1. monoclinic K2O7Se2 (C2/c, No. 15): DFT-HSE06 computed min. direct gap 5.52 eV, density ρ 3.05 g/cm^3, energy above the convex hull of competing phases -31 meV per atom
2. monoclinic Ga2O5Zr (C2/m, No. 12): DFT-r2SCAN computed min. direct gap 4.09 eV